{"compound": "OH adsorbed on the clean TaC(100) surface", "system": "undissociated, 0.78 molecules/nm²", "method": "r2SCAN+rVV10", "shortest bond from adsorbate O to surface Ta [Å]": 1.93, "largest change in O-H bond length on adsorption [Å]": -0.014}